First-principles data

r²SCAN predicts that the (110) facet of Al5Co4Mn [P4/mmm, #123] (6.0 Å film) has a magnetic moment per atom of 0.61 μB/atom.
r2SCAN+D3(BJ) gives V2NbS6 [Cm, #8] a magnetic moment per atom of 0.32 μB/atom.
SCAN predicts that Ti5Hf4Ni9 [P31m, #157] has a magnetic moment per atom of 0.12 μB/atom.
HSE06 predicts that the (10-10) surface of Co3AuSn2 [P-3m1] (7.5 Å film) has a magnetic moment per atom of 1.03 μB/atom.